DFT results

We ran r2SCAN+D4 on CaRbBr$_2$I [Pmma, orthorhombic] and found that its conduction-band effective mass is 0.37 m_e.

When PbMgO$_2$ [Amm2, orthorhombic] is calculated with PBE+D3(BJ), the conduction-band effective mass is 0.42 m_e.

When LaOH [Fddd] (at 9 GPa) is calculated with r2SCAN+SOC, the conduction-band effective mass is 0.53 m_e.

When Li$_3$TlH$_8$N$_4$ [I$\bar{4}$, tetragonal] is calculated with LDA, the conduction-band effective mass is 1.24 m_e.